w-ZnO:Mg with Mg at 50% of cation sites, filling adjacent (0001) cation layers successively, single-domain configuration, supercell of Zn$_{24}$Mg$_{24}$O$_{48}$, σ$_{ij}$ = 0 for all components by r²SCAN+rVV10 (remark: not checked against measurements) => piezoelectric stress constant e33 1.58 C/m², piezoelectric stress constant e31 -0.64 C/m², piezoelectric stress constant e15 -0.47 C/m², effective e$_{31}$ of a clamped film -1.57 C/m²
AlN (wurtzite, P6_3mc), coherently strained (0001) film, -1% biaxial, one polarization domain by r²SCAN (remark: not checked against measurements) => piezoelectric stress constant e33 1.29 C/m², piezoelectric stress constant e31 -0.64 C/m², piezoelectric stress constant e15 -0.37 C/m², effective e$_{31}$ of a clamped film -0.97 C/m²
polar orthorhombic (Pca21) HfO2 with Mg on 3.12% of the cation sites and compensating vacancies on 1.56% of the O sites, (001) film at -1% biaxial strain, one quasi-random Hf31MgO63 cell, single domain, axis 1 the long one and 3 along the polarization as counted from fluorite by GGA-PBEsol (remark: not checked against measurements) => piezoelectric stress constant e33 -0.90 C/m², piezoelectric stress constant e31 -0.99 C/m², piezoelectric stress constant e32 -1.33 C/m², piezoelectric stress constant e15 -0.11 C/m², piezoelectric stress constant e24 0.73 C/m²
wurtzite-structure AlN containing 12.5 at.% calcium and 12.5 at.% titanium relative to total cations, fully relaxed, single Al$_{36}$Ca$_6$Ti$_6$N$_{48}$ SQS, single domain by HSE (remark: not checked against measurements) => piezoelectric stress constant e33 1.66 C/m², piezoelectric stress constant e31 -0.51 C/m², piezoelectric stress constant e15 -0.27 C/m², effective e$_{31}$ of a clamped film -1.23 C/m²
polar orthorhombic (Pca21) ZrO$_2$ with Zn on 3.12% of the cation sites and compensating vacancies on 1.56% of the O sites, stress-free, one Zr$_{31}$ZnO$_{63}$ SQS, monodomain, 1 = long axis, 3 = polarization direction with fluorite as the nonpolar reference by GGA-PBEsol (remark: not checked against measurements) => piezoelectric stress constant e33 -1.42 C/m², piezoelectric stress constant e31 -1.51 C/m², piezoelectric stress constant e32 -1.81 C/m², piezoelectric stress constant e15 -0.22 C/m², piezoelectric stress constant e24 0.73 C/m²
wurtzite GaN with Mg on 2.08% of the cation sites and O on 2.08% of the anion sites, fully relaxed, single Ga$_{47}$MgN$_{47}$O SQS, single domain by r²SCAN (remark: not checked against measurements) => piezoelectric stress constant e33 0.75 C/m², piezoelectric stress constant e31 -0.42 C/m², piezoelectric stress constant e15 -0.29 C/m², effective e$_{31}$ of a clamped film -0.60 C/m²
polar orthorhombic HfO$_2$ (space group 29) with a cation-site Ce fraction of 6.25%, Hf$_{30}$Ce$_2$O$_{64}$ SQS (one configuration), (111) film, in-plane strain +3% biaxial, single domain, long axis labelled 1, polarization axis labelled 3 with its sense taken from the fluorite parent by r²SCAN (remark: not checked against measurements; functionals disagree widely) => piezoelectric stress constant e33 -2.71 C/m²
polar orthorhombic (Pca21) Hf$_{0.5}$Zr$_{0.5}$O$_2$ with Ca on 3.12% of the cation sites and compensating vacancies on 1.56% of the O sites, Zr$_{16}$Hf$_{15}$CaO$_{63}$ SQS (one configuration), (111) film, in-plane strain -2% biaxial, single domain, long axis labelled 1, polarization axis labelled 3 with its sense taken from the fluorite parent by r²SCAN+rVV10 (remark: not checked against measurements) => piezoelectric stress constant e33 -1.89 C/m², piezoelectric stress constant e31 -0.96 C/m², piezoelectric stress constant e32 -1.79 C/m², piezoelectric stress constant e15 -0.10 C/m², piezoelectric stress constant e24 0.68 C/m²
polar orthorhombic (Pca21) ZrO$_2$ with B on 6.25% of the cation sites and compensating vacancies on 1.56% of the O sites, stress-free, one Zr$_{30}$B$_2$O$_{63}$ SQS, monodomain, 1 = long axis, 3 = polarization direction with fluorite as the nonpolar reference by GGA-PBEsol (remark: not checked against measurements) => piezoelectric stress constant e33 -0.61 C/m², piezoelectric stress constant e31 -0.94 C/m², piezoelectric stress constant e32 -1.29 C/m², piezoelectric stress constant e15 -0.16 C/m², piezoelectric stress constant e24 0.67 C/m²
polar Pca2₁ HfO$_2$ with cation-site fractions of 3.12% Si and 3.12% Sn, stress-free, one Hf$_{30}$SiSnO$_{64}$ SQS, monodomain, 1 = long axis, 3 = polarization direction with fluorite as the nonpolar reference by r²SCAN (remark: not checked against measurements) => piezoelectric stress constant e33 -1.76 C/m², piezoelectric stress constant e31 -2.77 C/m², piezoelectric stress constant e32 -1.68 C/m², piezoelectric stress constant e15 -0.58 C/m², piezoelectric stress constant e24 0.80 C/m²
wurtzite-structure GaN containing 6.25 at.% magnesium and 2.08 at.% molybdenum relative to total cations, fully relaxed, single Ga$_{44}$Mg$_3$MoN$_{48}$ SQS, single domain by GGA-PBEsol (remark: not checked against measurements) => piezoelectric stress constant e33 0.83 C/m², piezoelectric stress constant e31 -0.44 C/m², piezoelectric stress constant e15 -0.28 C/m², effective e$_{31}$ of a clamped film -0.67 C/m²
B-doped wurtzite Al$_{0.75}$Sc$_{0.25}$N with B on 8.33% of cation sites, (0001) film, biaxial strain ε = +1%, one Al$_{32}$Sc$_{12}$B$_4$N$_{48}$ quasirandom cell, no domain walls by LDA (remark: not checked against measurements) => piezoelectric stress constant e33 2.87 C/m², piezoelectric stress constant e31 -0.60 C/m², piezoelectric stress constant e15 -0.20 C/m², effective e$_{31}$ of a clamped film -2.40 C/m²
polar orthorhombic (Pca21) ZrO$_2$ with Mg on 9.38% of the cation sites and compensating vacancies on 4.69% of the O sites, stress-free, one Zr$_{29}$Mg$_3$O$_{61}$ SQS, monodomain, 1 = long axis, 3 = polarization direction with fluorite as the nonpolar reference by r²SCAN+rVV10 (remark: not checked against measurements; a more distorted form of the stress-free polar phase is lower; functionals disagree widely) => piezoelectric stress constant e33 -0.43 C/m²
polar Pca2₁ ZrO$_2$ with cation-site fractions of 6.25% Ca and 6.25% W, stress-free, one Zr$_{28}$Ca$_2$W$_2$O$_{64}$ SQS, monodomain, 1 = long axis, 3 = polarization direction with fluorite as the nonpolar reference by HSE (remark: not checked against measurements) => piezoelectric stress constant e33 -1.73 C/m², piezoelectric stress constant e31 -2.91 C/m², piezoelectric stress constant e32 -2.07 C/m², piezoelectric stress constant e15 -0.41 C/m², piezoelectric stress constant e24 0.62 C/m²
Y-doped wurtzite Al$_{0.75}$Sc$_{0.25}$N with Y on 16.7% of cation sites, (0001) film, biaxial strain ε = -2%, one Al$_{28}$Sc$_{12}$Y$_8$N$_{48}$ quasirandom cell, no domain walls by LDA (remark: not checked against measurements) => piezoelectric stress constant e33 2.25 C/m², piezoelectric stress constant e31 -0.82 C/m², piezoelectric stress constant e15 -0.49 C/m², effective e$_{31}$ of a clamped film -2.28 C/m²
wurtzite AlN with Ca on 16.7% of the cation sites and Ti on 16.7% of the cation sites, (0001) film at -1% biaxial strain, one quasi-random Al32Ca8Ti8N48 cell, single domain by r²SCAN+rVV10 (remark: not checked against measurements) => piezoelectric stress constant e33 1.30 C/m², piezoelectric stress constant e31 -0.66 C/m², piezoelectric stress constant e15 -0.36 C/m², effective e$_{31}$ of a clamped film -1.25 C/m²
polar orthorhombic (Pca21) ZrO$_2$ with Gd on 12.5% of the cation sites and compensating vacancies on 3.12% of the O sites, stress-free, one Zr$_{28}$Gd$_4$O$_{62}$ SQS, monodomain, 1 = long axis, 3 = polarization direction with fluorite as the nonpolar reference by LDA (remark: not checked against measurements; a more distorted form of the stress-free polar phase is lower) => piezoelectric stress constant e33 -0.87 C/m², piezoelectric stress constant e31 2.53 C/m², piezoelectric stress constant e32 -0.90 C/m², piezoelectric stress constant e15 0.20 C/m², piezoelectric stress constant e24 1.01 C/m²
wz-GaN with Si and compensating vacancies on 12.5% and 4.17% of the cation lattice sites, respectively, fully relaxed, single Ga$_{40}$Si$_6$N$_{48}$ SQS, single domain by LDA (remark: not checked against measurements) => piezoelectric stress constant e33 0.87 C/m², piezoelectric stress constant e31 -0.42 C/m², piezoelectric stress constant e15 -0.32 C/m², effective e$_{31}$ of a clamped film -0.63 C/m²
wurtzite AlN with Mg on 8.33% of the cation sites and Si on 8.33% of the cation sites, (0001) film at -3% biaxial strain, one quasi-random Al40Mg4Si4N48 cell, single domain by r²SCAN+rVV10 (remark: not checked against measurements) => piezoelectric stress constant e33 0.98 C/m², piezoelectric stress constant e31 -0.77 C/m², piezoelectric stress constant e15 -0.54 C/m², effective e$_{31}$ of a clamped film -1.01 C/m²
Y-doped wurtzite GaN with Y on 16.7% of cation sites, (0001) film, biaxial strain ε = 0%, one Ga$_{40}$Y$_8$N$_{48}$ quasirandom cell, no domain walls by LDA (remark: not checked against measurements) => piezoelectric stress constant e33 1.43 C/m², piezoelectric stress constant e31 -0.62 C/m², piezoelectric stress constant e15 -0.37 C/m², effective e$_{31}$ of a clamped film -1.21 C/m²
polar orthorhombic ZrO$_2$ (space group 29) with a cation-site C fraction of 3.12%, stress-free, one Zr$_{31}$CO$_{64}$ SQS, monodomain, 1 = long axis, 3 = polarization direction with fluorite as the nonpolar reference by r²SCAN+rVV10 (remark: not checked against measurements) => piezoelectric stress constant e33 -1.27 C/m², piezoelectric stress constant e31 -1.44 C/m², piezoelectric stress constant e32 -1.63 C/m², piezoelectric stress constant e15 -0.22 C/m², piezoelectric stress constant e24 0.61 C/m²
polar orthorhombic (Pca21) Hf$_{0.5}$Zr$_{0.5}$O$_2$ with Ga on 6.25% of the cation sites and compensating vacancies on 1.56% of the O sites, Hf$_{15}$Zr$_{15}$Ga$_2$O$_{63}$ SQS (one configuration), (001) film, in-plane strain 0% biaxial, single domain, long axis labelled 1, polarization axis labelled 3 with its sense taken from the fluorite parent by r²SCAN (remark: not checked against measurements) => piezoelectric stress constant e33 -1.13 C/m², piezoelectric stress constant e31 -1.85 C/m², piezoelectric stress constant e32 -1.60 C/m², piezoelectric stress constant e15 -0.30 C/m², piezoelectric stress constant e24 0.87 C/m²
wurtzite-structure AlN containing 4.17 at.% lithium and 4.17 at.% vanadium relative to total cations, fully relaxed, single Al$_{44}$Li$_2$V$_2$N$_{48}$ SQS, single domain by GGA-PBEsol (remark: not checked against measurements) => piezoelectric stress constant e33 1.72 C/m², piezoelectric stress constant e31 -0.62 C/m², piezoelectric stress constant e15 -0.29 C/m², effective e$_{31}$ of a clamped film -1.21 C/m²
polar orthorhombic Hf$_{0.5}$Zr$_{0.5}$O$_2$ (space group 29) with a cation-site Ge fraction of 9.38%, stress-free, one Zr$_{15}$Hf$_{14}$Ge$_3$O$_{64}$ SQS, monodomain, 1 = long axis, 3 = polarization direction with fluorite as the nonpolar reference by LDA (remark: not checked against measurements) => piezoelectric stress constant e33 -1.82 C/m², piezoelectric stress constant e31 -1.84 C/m², piezoelectric stress constant e32 -1.67 C/m², piezoelectric stress constant e15 -0.30 C/m², piezoelectric stress constant e24 1.09 C/m²
polar orthorhombic HfO$_2$ (space group 29) with a cation-site Si fraction of 6.25%, Hf$_{30}$Si$_2$O$_{64}$ SQS (one configuration), (001) film, in-plane strain -1% biaxial, single domain, long axis labelled 1, polarization axis labelled 3 with its sense taken from the fluorite parent by GGA-PBEsol (remark: not checked against measurements) => piezoelectric stress constant e33 -1.54 C/m², piezoelectric stress constant e31 -2.12 C/m², piezoelectric stress constant e32 -1.70 C/m², piezoelectric stress constant e15 -0.41 C/m², piezoelectric stress constant e24 0.85 C/m²
wurtzite GaN with Be on 18.8% of the cation sites and compensating vacancies on 6.25% of the N sites, stress-free, one quasi-random Ga39Be9N45 cell, single domain by r²SCAN (remark: not checked against measurements) => piezoelectric stress constant e33 0.71 C/m², piezoelectric stress constant e31 -0.42 C/m², piezoelectric stress constant e15 -0.23 C/m², effective e$_{31}$ of a clamped film -0.61 C/m²
polar o-phase Hf$_{0.5}$Zr$_{0.5}$O$_2$ (Pca2_1) doped with La on 6.25% of cation sites, with 1.56% of the O sites vacant for charge compensation and a further 1.56% vacant uncompensated, stress-free, one Hf$_{15}$Zr$_{15}$La$_2$O$_{62}$ SQS, monodomain, 1 = long axis, 3 = polarization direction with fluorite as the nonpolar reference by r²SCAN+rVV10 (remark: not checked against measurements; the gap is narrow, which makes responses unsure) => piezoelectric stress constant e33 -1.64 C/m², piezoelectric stress constant e31 -1.56 C/m², piezoelectric stress constant e32 -1.77 C/m², piezoelectric stress constant e15 -0.26 C/m², piezoelectric stress constant e24 0.59 C/m²
polar orthorhombic ZrO$_2$ (space group 29) with a cation-site Ce fraction of 6.25%, Zr$_{30}$Ce$_2$O$_{64}$ SQS (one configuration), (111) film, in-plane strain +3% biaxial, single domain, long axis labelled 1, polarization axis labelled 3 with its sense taken from the fluorite parent by r²SCAN+rVV10 (remark: not checked against measurements) => piezoelectric stress constant e33 -2.26 C/m², piezoelectric stress constant e31 -3.65 C/m², piezoelectric stress constant e32 -3.01 C/m², piezoelectric stress constant e15 -0.36 C/m², piezoelectric stress constant e24 0.93 C/m²
polar orthorhombic Hf$_{0.5}$Zr$_{0.5}$O$_2$ (space group 29) with a cation-site Ce fraction of 18.8%, stress-free, one Hf$_{13}$Zr$_{13}$Ce$_6$O$_{64}$ SQS, monodomain, 1 = long axis, 3 = polarization direction with fluorite as the nonpolar reference by HSE (remark: not checked against measurements) => piezoelectric stress constant e33 -1.23 C/m², piezoelectric stress constant e31 -1.55 C/m², piezoelectric stress constant e32 -1.46 C/m², piezoelectric stress constant e15 -0.22 C/m², piezoelectric stress constant e24 0.61 C/m²
polar orthorhombic HfO$_2$ (space group 29) with a cation-site Te fraction of 6.25%, stress-free, one Hf$_{30}$Te$_2$O$_{64}$ SQS, monodomain, 1 = long axis, 3 = polarization direction with fluorite as the nonpolar reference by GGA-PBEsol (remark: not checked against measurements) => piezoelectric stress constant e33 -1.06 C/m², piezoelectric stress constant e31 -1.61 C/m², piezoelectric stress constant e32 -1.28 C/m², piezoelectric stress constant e15 -0.27 C/m², piezoelectric stress constant e24 0.61 C/m²
wurtzite-structure GaN containing 16.7 at.% zinc and 16.7 at.% silicon relative to total cations, (0001) film, biaxial strain ε = +2%, one Ga$_{32}$Zn$_8$Si$_8$N$_{48}$ quasirandom cell, no domain walls by LDA (remark: not checked against measurements) => piezoelectric stress constant e33 1.05 C/m², piezoelectric stress constant e31 -0.24 C/m², piezoelectric stress constant e15 -0.21 C/m², effective e$_{31}$ of a clamped film -0.52 C/m²
polar orthorhombic Hf$_{0.5}$Zr$_{0.5}$O$_2$ (space group 29) with a cation-site Ce fraction of 12.5%, Hf$_{14}$Zr$_{14}$Ce$_4$O$_{64}$ SQS (one configuration), (111) film, in-plane strain +2% biaxial, single domain, long axis labelled 1, polarization axis labelled 3 with its sense taken from the fluorite parent by GGA-PBEsol (remark: not checked against measurements) => piezoelectric stress constant e33 -1.40 C/m², piezoelectric stress constant e31 -2.18 C/m², piezoelectric stress constant e32 -1.61 C/m², piezoelectric stress constant e15 -0.33 C/m², piezoelectric stress constant e24 0.70 C/m²